First-principles data

DFT-LDA gives a sheet of Sb6STe8 a theoretical largest energy gap near the Fermi level of 0.662 eV and a theoretical energy gap between occupied and unoccupied states of 0.662 eV. PBEsol+U gives In-site Rh (Rh_In) in InVO4-V (1 in 4) a theoretical largest energy gap near the Fermi level of 0.904 eV and a theoretical energy gap between occupied and unoccupied states of 0.904 eV.